The etch step (*Si)2(*SiH)SnH + HCl(g) → (*Si)2SnHCl + *SiH2 (HCl breaking the Sn-Si dimer bond; Sn in place of the reacting Si atom) on silicon (100) surface in the 2×1 reconstruction with one hydrogen atom at each end of every dimer (periodic slab with a lateral area of 1.18 nm²) was studied in r2SCAN+rVV10, where its ZPE(TS) − ZPE(adsorbed reactant) equals -0.06 eV, its ZPE correction to the transition-state energy relative to the separated reactants equals -0.04 eV, its ΔE<sub>ZPE</sub> of adsorption into the pre-reaction state equals 0.02 eV and its change in zero-point energy from the separated reactants to the product equals 0.06 eV.
Within r2SCAN+rVV10, the reaction N (adatom) + As (top layer) → N (top layer) + As (adatom) (an adatom's exchange into the top layer) on clean InAs(110) (1.57 nm² cell) is found to have a zero-point correction to the activation barrier (from an intermediate) of -0.02 eV and a zero-point vibrational contribution to the energy of reaction of -0.01 eV.
Within r2SCAN+rVV10, the etch step CH3Cl(g) → CH3 (on 3 Mo) + Cl (on 3 Mo) (CH3Cl breaking its C-Cl bond) on pristine Mo(110) surface (lateral cell area of 1.12 nm²) (remark: its electronic state is in doubt) is found to have a zero-point vibrational energy correction to the barrier from the adsorbed state of -0.08 eV and a zero-point energy correction to the transition-state energy, relative to the separated reactants of -0.07 eV.
Within r2SCAN+rVV10, the etch step (*O)GeF3 + HCl(g) → *OH + GeClF3(g) (HCl breaking the last Ge-O back bond; once the site has reacted with 2 HF; Ge in place of the reacting Si atom; the site also has a dative bond to *OH) on hydroxylated α-cristobalite SiO<sub>2</sub>(101) (4.9 OH/nm², single silanols) (periodic slab with a lateral area of 1.63 nm²) is found to have a ZPE(TS) − ZPE(adsorbed reactant) of -0.07 eV, a ZPE correction to the transition-state energy relative to the separated reactants of -0.02 eV, a ΔE<sub>ZPE</sub> of adsorption into the pre-reaction state of 0.05 eV and a ZPE contribution to the overall reaction energy (reactants and products both separated) of 0.09 eV.
The reaction O-GaMe2* + H2O → O-GaMe(OH)* + CH4 (co-reactant's ligand exchange; following O-H* + GaMe3 → O-GaMe2* + CH4; the grafted Ga is bonded to one O and one OH of the surface) on hydroxylated beta-Ga<sub>2</sub>O<sub>3</sub> (010) surface with 5.8 terminal and 5.8 bridging OH groups per square nanometre (1.37 nm² slab cell) was studied in r2SCAN+rVV10, where its zero-point correction to E<sub>a</sub> from the adsorbed state equals -0.13 eV, its zero-point energy correction to the transition-state energy relative to the separated reactants equals 0.00 eV, its ZPE(adsorbed state before reaction) − ZPE(separated reactants) equals 0.13 eV and its ΔE<sub>ZPE</sub> of the overall reaction, from separated reactants to separated products equals 0.03 eV.
The reaction H2 → H* + H* (dissociative adsorption) on bare TiN(100) (1.16 nm² cell) was studied in r2SCAN+rVV10, where its zero-point correction to E<sub>a</sub> from the adsorbed state equals -0.03 eV, its zero-point energy correction to the transition-state energy relative to the separated reactants equals 0.07 eV, its ZPE(adsorbed state before reaction) − ZPE(separated reactants) equals 0.11 eV and its zero-point vibrational energy (ZPVE) correction to the reaction energy of the product relative to the separated reactants equals 0.15 eV.
The reaction NH2* + H* → NH3(g) (recombinative desorption) at two neighbouring top atoms (Ga-NH2 and Ga-H) on otherwise H-terminated GaN(0001) with one Al atom substituted at the nearest equivalent top-layer site not bonded to the reaction site (H on 3 of every 4 surface atoms, 1.05 nm² slab cell) was studied in r2SCAN+rVV10 (remark: the surface rearranged as it relaxed), where its zero-point vibrational correction to E<sub>a</sub>, from the start of the path equals -0.09 eV and its zero-point correction to ΔE<sub>rxn</sub>, to the separated products equals -0.03 eV.
The reaction C3H8(g) → CH(CH3)2* + H* (dissociative adsorption; CH(CH3)2 goes to the Si atom and H to the C atom) at an atom of a step's edge and the lower terrace's nearest (bare Si and bare C) on 4H-SiC(000-1) with single-bilayer steps and hydrogen passivation everywhere but the reaction site (2.62 nm² slab cell) was studied in r2SCAN+rVV10, where its zero-point correction to E<sub>a</sub> from the adsorbed state equals -0.15 eV, its zero-point energy correction to the transition-state energy relative to the separated reactants equals -0.16 eV, its ZPE(adsorbed state before reaction) − ZPE(separated reactants) equals 0.00 eV and its zero-point vibrational energy (ZPVE) correction to the reaction energy of the product relative to the separated reactants equals 0.00 eV.
Within r2SCAN+rVV10, the reaction AsH3(g) → AsH2* + H* (dissociative adsorption) at the two atoms of one dimer (bare Ge and bare Ge) on clean Si<sub>0.5</sub>Ge<sub>0.5</sub>(001)-(2×1) surface of a layer commensurate with the silicon lattice (−2.0% in-plane strain) (2.36 nm² slab cell) (remark: one random arrangement of the alloy) is found to have a zero-point correction to E<sub>a</sub> from the adsorbed state of -0.09 eV, a zero-point energy correction to the transition-state energy relative to the separated reactants of -0.03 eV, a ZPE(adsorbed state before reaction) − ZPE(separated reactants) of 0.06 eV and a zero-point vibrational energy (ZPVE) correction to the reaction energy of the product relative to the separated reactants of 0.05 eV.
Within r2SCAN+rVV10, the reaction Ge2H6(g) + H* → GeH3* + GeH4(g) (exchange with a surface group; the molecule's Ge atom gives one of its own H atoms to the leaving group, and takes the surface's) at a surface Ge atom on H/Ge(111) (1.25 nm² slab cell) (remark: the saddle covers only part of the step) is found to have a zero-point correction to E<sub>a</sub> from the adsorbed state of -0.08 eV and a zero-point energy correction to the transition-state energy relative to the separated reactants of -0.07 eV.
The reaction O-H* + Ir(acac)3 → O-Ir(acac)2* + Hacac (first ligand exchange) on OH-terminated α-Al<sub>2</sub>O<sub>3</sub>(0001) with a bridging-OH coverage of 15.3 per nm² (1.37 nm² slab cell) was studied in r2SCAN+rVV10 (remark: crowded by its periodic images), where its zero-point correction to E<sub>a</sub> from the adsorbed state equals -0.02 eV.
Within r2SCAN+rVV10, the reaction In(CH3)3(g) + H* → In(CH3)2* + CH4(g) (exchange with a surface group; the molecule's C atom bonds to the surface group's H atom, and the rest of the molecule stays on the surface) at a surface N adatom on AlN(0001)-(2×2):H with N adatoms (1.00 nm² slab cell) is found to have a zero-point correction to E<sub>a</sub> from the adsorbed state of -0.10 eV, a zero-point energy correction to the transition-state energy relative to the separated reactants of -0.08 eV, a ZPE(adsorbed state before reaction) − ZPE(separated reactants) of 0.02 eV and a ΔE<sub>ZPE</sub> of the overall reaction, from separated reactants to separated products of 0.01 eV.
Within r2SCAN+rVV10, the etch step *Pt + *Br → PtBr(g) (the Pt is an adatom, and takes Br from the terrace) on Br-covered Pt(111) (0.9 Br atoms per nm² on the terrace) (lateral cell area of 1.07 nm²) (remark: another form of the site takes a further ligand with no barrier; its electronic state is in doubt; the saddle may be that of another motion) is found to have a change in zero-point energy from initial state to transition state of -0.01 eV.
Within r2SCAN+rVV10, the reaction H* + H* → H2(g) (recombinative desorption) at neighbouring atoms of two dimers in one row (Si-H and Si-H) on H-terminated Si(001)-(2×1) with one As atom in the nearest equivalent surface site not bonded to the reaction site (no H on As, 2.36 nm² surface cell) is found to have a change in activation barrier due to zero-point energy of -0.10 eV and a zero-point correction to ΔE<sub>rxn</sub>, to the separated products of -0.16 eV.
Within r2SCAN+rVV10, the reaction SiH2Cl2 → SiH2Cl* + Cl* (dissociative adsorption) on pristine W(110) surface (1.13 nm² slab cell) is found to have a zero-point correction to E<sub>a</sub> from the adsorbed state of -0.02 eV, a zero-point energy correction to the transition-state energy relative to the separated reactants of -0.06 eV, a ZPE(adsorbed state before reaction) − ZPE(separated reactants) of -0.04 eV and a zero-point vibrational energy (ZPVE) correction to the reaction energy of the product relative to the separated reactants of -0.07 eV.
Within r2SCAN+rVV10, the reaction AsH3(g) → AsH2* + H* (dissociative adsorption) at two atoms of one trimer (bare As and bare As) on clean (2×2)-reconstructed GaAs(111)B surface (1.66 nm² slab cell) is found to have a zero-point correction to E<sub>a</sub> from the adsorbed state of -0.06 eV, a zero-point energy correction to the transition-state energy relative to the separated reactants of -0.04 eV, a ZPE(adsorbed state before reaction) − ZPE(separated reactants) of 0.03 eV and a zero-point vibrational energy (ZPVE) correction to the reaction energy of the product relative to the separated reactants of 0.03 eV.
Within r2SCAN+rVV10, the ligand transfer F* + B(CH3)3 → CH3* + BF(CH3)2, which hands CH3 to a top Hf atom (originally bonded to 6 F) on (100)-oriented HfF<sub>4</sub> surface (lateral cell area of 1.52 nm²) is found to have a zero-point vibrational energy correction to the barrier from the adsorbed state of 0.02 eV, a zero-point energy correction to the transition-state energy, relative to the separated reactants of 0.07 eV, a ZPE correction to E<sub>ads</sub> before reaction of 0.05 eV and a zero-point contribution to the reaction energy with reactants and products both at infinite separation of -0.03 eV.
The ligand transfer F* + BCl3 → Cl* + BFCl2, which hands Cl to a top In atom (originally bonded to 6 F; already with 1 Cl in place of as many F) on InF3(01-12) (1.17 nm² cell) was studied in r2SCAN+rVV10, where its zero-point vibrational energy correction to the barrier from the adsorbed state equals 0.00 eV, its zero-point energy correction to the transition-state energy, relative to the separated reactants equals 0.00 eV, its ZPE correction to E<sub>ads</sub> before reaction equals 0.03 eV and its zero-point contribution to the reaction energy with reactants and products both at infinite separation equals 0.02 eV.
Within r2SCAN+rVV10, the etch step (*N)2(*NH)Si(CH3) + HF(g) → (*N)2SiF(CH3)···*NH2 (HF adding across the Si-N back bond (to *NH)) on (0001)-oriented β-Si<sub>3</sub>N<sub>4</sub> covered by NH<sub>2</sub> and NH species at respective areal densities of 6.0 and 6.0 per nm² (periodic slab with a lateral area of 1.50 nm²) is found to have a ZPE(TS) − ZPE(adsorbed reactant) of 0.05 eV, a ZPE correction to the transition-state energy relative to the separated reactants of 0.11 eV, a ΔE<sub>ZPE</sub> of adsorption into the pre-reaction state of 0.05 eV and a change in zero-point energy from the separated reactants to the product of 0.14 eV.
Within r2SCAN+rVV10, the reaction Hf(NMe2)4 → Hf(NMe2)3* + NMe2* (dissociative adsorption) on clean w-ZnO(10-10) (1.34 nm² slab cell) (remark: crowded by its periodic images; the saddle covers only a later part of the step) is found to have a zero-point correction to E<sub>a</sub> from the adsorbed state of -0.01 eV and a zero-point energy correction to the transition-state energy relative to the separated reactants of -0.03 eV.
Within r2SCAN+rVV10, the reaction SiH2Cl2(g) → SiH2Cl* + Cl* (dissociative adsorption; SiH2Cl goes to the Si atom and Cl to the Sb atom) at the two atoms of one dimer (bare Si and bare Sb) on otherwise H-passivated Si(001)-2×1 surface (2.36 nm² slab cell) (remark: other bonds change too; the surface rearranged as it relaxed) is found to have a zero-point vibrational correction to E<sub>a</sub>, from the start of the path of -0.05 eV, a zero-point energy correction to the transition-state energy relative to the separated reactants of -0.04 eV and a zero-point vibrational energy (ZPVE) correction to the reaction energy of the product relative to the separated reactants of -0.01 eV.
The ligand transfer O* + CCl4 → O-CCl3* + Cl*, which hands Cl to a top Hf atom (originally bonded to 6 O) on m-HfO<sub>2</sub>(-111), clean surface (lateral cell area of 1.31 nm²) was studied in r2SCAN+rVV10 (remark: the saddle may be that of another motion), where its zero-point vibrational energy correction to the barrier from the adsorbed state equals -0.02 eV and its zero-point energy correction to the transition-state energy, relative to the separated reactants equals 0.01 eV.
Within r2SCAN+rVV10, the ligand transfer F* + SiHCl(CH3)2 → H* + SiFCl(CH3)2, which hands H to the added Al atom (originally bonded to 5 F) on α-AlF3(01-12) with one added AlF3 unit (1.92 nm² cell) is found to have a zero-point vibrational energy correction to the barrier from the adsorbed state of -0.01 eV, a zero-point energy correction to the transition-state energy, relative to the separated reactants of 0.03 eV, a ZPE correction to E<sub>ads</sub> before reaction of 0.04 eV and a zero-point contribution to the reaction energy with reactants and products both at infinite separation of -0.02 eV.